First-principles data

Task: estimate the HSE06 hybrid DFT result for a Fe4Ni5Pd(110) slab (Pmmm) (6.1 Å film) (remark: doubtful: it includes the strain energy of another functional's geometry).
Answer: E_surf 1.81 J/m2

Q: What does optB86b-vdW give for FrLuSe2 (R-3m) (remark: doubtful: it includes the strain energy of another functional's geometry)?
A: The E_form is -1.69 eV atom⁻¹.

Q: What does r2SCAN meta-GGA give for a neutral Ge interstitial in Mn2CrGeS6 (R3) (30-atom cell)?
A: The N(E) within ~0.4 eV of EF is 0.273 states/eV per atom, the DOS spin polarization near EF is 54.20 %, the total spin moment per cell is 33.3 μB and the max. atomic spin moment ms is 4.209 μB.

Q: What does r2SCAN+rVV10 give for ordered Si0.5Sn0.5 (Fmmm)?
A: The N(E) within ~0.4 eV of EF is 0.107 states/eV per atom.

Q: What does GW (G0W0 from r2SCAN) give for a Ga2N7Sc5(100) slab (C2/m) (9.8 Å film)?
A: The calculated min. direct gap is 2.240 eV.

Q: What does r2SCAN+SOC give for a Mo5Pt4(110) slab (I4/mmm) (5.9 Å film)?
A: The work function φ is 4.46 eV.

Task: estimate the PET-OMAD-S (machine-learned potential) result for neutral In_Ru (next to 4 In, 6 Ru and 4 Zr) in InRu3Zr2 (P4/mmm) (24-atom cell, from the pure elements).
Answer: ΔEf 1.47 eV

Task: estimate the N12-SX result for an atomically thin sheet of BrCoTe (C2/m) (1 layer).
Answer: calculated min. direct gap 2.188 eV

Task: estimate the DFT-LDA result for Ni2CuAl (I4/mmm).
Answer: N(E) within ~0.2 eV of EF 0.312 states/eV per atom and Fermi velocity averaged over the Fermi surface 7.023 10⁵ m/s

Task: estimate the HSE06 hybrid DFT result for a CuOSeY(100) slab (P4/nmm) (7.7 Å film).
Answer: valence band maximum below the vacuum level 4.15 eV

Task: estimate the PET-MAD-S 1.6 (machine-learned potential) result for Ag6AsPSe8 (Pm).
Answer: E_form -0.14 eV atom⁻¹

Task: estimate the r2SCAN meta-GGA result for F_O (site 2 of 2) in 9R-barium ruthenium trioxide (1 in 18).
Answer: N(E) within ~0.4 eV of EF 0.544 states/eV per atom

Q: What does rMS-RPBEl give for Br_Se (site 5 of 5) in NbSe5Te3W3 (P1) (1 in 10)?
A: The N(E) within ~0.4 eV of EF is 0.345 states/eV per atom.

Q: What does optB88-vdW give for an ordered TaW0.5Mo0.5C2(11-20) slab (P3m1) (7.4 Å film)?
A: The N(E) within ~0.2 eV of EF is 0.538 states/eV per atom.

Q: What does SCAN+rVV10 give for Te_S in kesterite copper zinc tin sulphide (1 in 16) (remark: doubtful: it includes the strain energy of another functional's geometry)?
A: The substitutional energy is 1.18 eV.

Q: What does BEEF-vdW give for CaPd3Si2 (Imm2)?
A: The N(E) within ~0.4 eV of EF is 0.369 states/eV per atom.

Task: estimate the DFT-LDA result for a CuIn2Ni2(11-20) slab (P3m1) (6.3 Å film).
Answer: N(E) within ~0.2 eV of EF 0.629 states/eV per atom

Task: estimate the DFT (PBEsol) result for an AsHfRh(001) slab (Pnma) (11.3 Å film).
Answer: E_surf 2.30 J/m2

Task: estimate the HSE06 hybrid DFT result for a Hf3MnN(110) slab (Cmcm) (9.3 Å film).
Answer: magnetic moment 0.59 μB per atom

Task: estimate the r2SCAN meta-GGA result for O_F (1-fold site) in PdF4 (palladium(IV) fluoride) (Fdd2) (12.5% O).
Answer: a-axis lattice constant 9.206 Å, cell length b 9.357 Å, unit-cell edge length c 5.940 Å, average distance from the dopant site to its nearest neighbor 1.836 Å and change in average atomic volume 2.286 %

Q: What does PET-MAD-S 1.6 (machine-learned potential) give for a BiK2Rb(11-20) slab (P-6m2) (6.2 Å film)?
A: The E_surf is 0.19 J/m2.

Q: What does PBEsol0 give for ordered HfTi2Si0.5Ge0.5O8 (Immm) (remark: doubtful: it includes the strain energy of another functional's geometry)?
A: The mixing enthalpy with respect to Cmmm HfTi2GeO8 and Cmmm HfTi2SiO8 is 1.843 meV atom⁻¹.

Q: What does AM05 give for a GaHfNi2(110) slab (Fm-3m) (6.4 Å film) (remark: doubtful: it includes the strain energy of another functional's geometry)?
A: The E_surf is 2.04 J/m2.

Q: What does optPBE-vdW give for Co2MoTi3 (Cmmm)?
A: The N(E) within ~0.4 eV of EF is 0.830 states/eV per atom, the DOS spin polarization near EF is 2.26 % and the max. atomic spin moment ms is 0.517 μB.